Computed values

pristine Cu(111), MoCl5 adsorbed on a full inhibitor layer of acetylacetone (enol) (bound by Hacac → C5H7O2* + ½ H2; 2.7 per nm²), less one molecule per cell,, 1.48 nm² cell | r2SCAN+rVV10 | shortest distance from the molecule's Cl to the surface's Cu: 2.36 Å | shortest distance from the molecule's Mo to the surface's Cu: 2.59 Å | height of the precursor's Mo above the undisturbed layer's top heavy atom: -1.2 Å | net Bader charge of the adsorbed molecule: -1.46 e